DFT results

compound  case  functional  remark  log10(ν / s⁻¹) of the reaction out of the adsorbed state at 250 °C  log10 k_fwd (k_fwd in s⁻¹, adsorbed reactant) at 250 °C
bare W(110)  reaction Ru(EtCp)2 → Ru(EtCp)* + EtCp* (Ru(EtCp)2 = bis(ethylcyclopentadienyl)ruthenium) at a full inhibitor layer of acetic acid (bound by AcOH → C2H3O2* + ½ H2; 7.4 per nm²), 1.48 nm² cell, gas at 10 Pa  transition-state theory on r2SCAN+rVV10  not checked against measurements; a surface atom is drawn up, over an unknown barrier; from a constrained structure, not a true saddle; its electronic state is in doubt; the inhibitors move aside, over an unknown barrier; with estimated vibrations  12.6  -87.1
amorphous SiO2 with 4.1 OH/nm²  reaction O-[C8H11O2Si]* + HfCp(NMe2)3 → O-Hf(C5H5)(NMe2)2* + [C8H11O2Si]NMe2 (HfCp(NMe2)3 = (cyclopentadienyl)tris(dimethylamido)hafnium) at a full inhibitor layer of trimethoxy(phenyl)silane (bound by SiPh(OMe)3 + H* → SiC8H11O2* + CH4O; 2.1 per nm²), less one molecule per cell,, surface cell area 1.45 nm², p = 10 Pa  transition-state theory on r2SCAN+rVV10  not checked against measurements; an unconfirmed saddle; one patch of a glass that a learned potential made; the reference layer relaxed to a lower form; the slab has a lower form; with estimated vibrations  12.0  -5.1